Within PET-OMat-S (machine-learned potential), LaZnGa [No. 46] is found to have a Voigt–Reuss–Hill shear modulus of 35.06 GPa, a polycrystalline Young's modulus (Hill) of 85.73 GPa, a relative energy vs. the Imm2 polymorph of 8.24 meV per atom, a Voigt-Reuss-Hill Poisson ratio ν_VRH of 0.223, a polycrystalline longitudinal sound velocity of 3.853 km/s and an isotropic aggregate V_S of 2.301 km/s.

Ti5In4 [I4/mmm] was studied in DFT-PBEsol, where its formation energy equals -0.15 eV/atom.

Within DFT (LDA), NbWGe₂Si₂ [No. 12] is found to have a DOS within ~0.2 eV of E_F of 0.263 states/eV per atom.

SrCaZnP₂ [No. 36] (-2% biaxial strain in the (001) plane) was studied in DFT-r2SCAN, where its strain energy E_s equals 7.163 meV per atom and its avg. in-plane stress (+ = tension) equals -2.469 GPa.

Within DFT-r2SCAN, NpCo2Si2 [I4/mmm] (remark: not the ground state) is found to have a DOS within ~0.2 eV of E_F of 0.755 states/eV per atom, a spin polarization P close to the Fermi level of 40.66 % and a highest spin moment of any atom of 3.334 Bohr magnetons.

Within r2SCAN+rVV10, FePb₂C₆As₆ [No. 162] is found to have a formation energy of 1.21 eV/atom.

Rb2AgCrI6 [P-3m1] (spins alternating (0001) planes) was studied in DFT-r2SCAN, where its highest spin moment of any atom equals 3.221 Bohr magnetons and its ΔE vs. ferromagnetic start equals 2.08 meV per Cr atom.

Rb₂GeBr₃Cl₂I [No. 1] was studied in DFT-PBEsol, where its bulk elastic modulus equals 12 GPa.

Within HSE12, Hf₂OsIn [No. 123] (on the lattice of Hf2FeIn) is found to have a DOS within ~0.2 eV of E_F of 0.507 states/eV per atom.

Within vdW-DF3-opt2, C6H10N4O [P-1] (at 1 GPa) is found to have a computed band gap E_g of 3.78 eV.

Within DFT-HSE06, Be4CdTe5 [P3m1] is found to have a computed smallest valence-to-conduction band gap at the same k-point of 1.998 eV and a m_h* (harmonic average over directions) of 0.432 m0.

As measured, AsSb (hexagonal, R-3m) has a density of 6 g/cm³ (298 K). Within DFT-PBEsol, AsSb [C2/m] is found to have a D_calc of 6.467 g/cc, a nearest-neighbor distance averaged over all atoms of 2.646 Å, a lattice constant a of 7.440 Å, a unit cell dimension b of 4.053 Å, a lattice constant c of 7.043 Å and a conventional unit cell angle β of 108.0 °.